Q: What does DFT (PBEsol) give for the solute Cd on the (100) surface of Ni (Fm-3m) (unreconstructed, with the step along [011], on the vicinal (9 -1 1) surface with terraces 11.0 Å wide, one Cd per 7.3 Å of step, with Cd in place of a top-layer Ni atom in the terrace's middle) (remark: converged only to about 0.04 eV)?
A: The work function change relative to the clean surface is -0.10 eV.